Compound & Symmetry & Case & Theory & Remark & Result \\
\hline
FeNiCu & P3m1 & (11-20) surface, 6.2 Å film & GGA-PBEsol & - & work function 4.45 eV \\
SnGeSeTe & Pmc21 & sheet, 2 layers & HSE06@PBE & doubtful & ionization potential 4.50 eV \\
ullmannite-type NiSbSe & - & - & GGA-PBE & - & density of states within about 0.4 eV of the Fermi level 0.449 states/eV per atom \\
Al2 As1 In1 P2 & P3m1 & neutral As_{Al} (next to 3 As and 1 P), 54-atom cell, from the pure elements & LDA & doubtful: it includes the strain energy of another functional's geometry & formation energy 2.29 eV \\
InScNBi & P3m1 & (11-20) surface, 3.6 Å film & GGA-PBE & doubtful: the cells may differ in a second way, such as a distortion that only some of them made, so their differences needn't come from the stated change & work function 3.79 eV \\
Ba2SrTi3O9 & P3m1 & - & B3LYP & - & theoretical widest gap near the Fermi level 4.228 eV; theoretical gap between filled and empty levels 4.228 eV \\
Cr1 Mo1 Si2 (001) & P2₁ & 14.1 Å film & RPBE & doubtful & work function 3.71 eV \\
Ru2IrCo & P3m1 & Au substituting for Ru (site 2 of 6), 16.7% Au & GGA-PBEsol & - & density of states within about 0.4 eV of the Fermi level 1.123 states/eV per atom; spin polarisation near the Fermi level -1.69 %; net spin moment of the cell 4.623 μB; largest spin moment on one atom 1.734 μB \\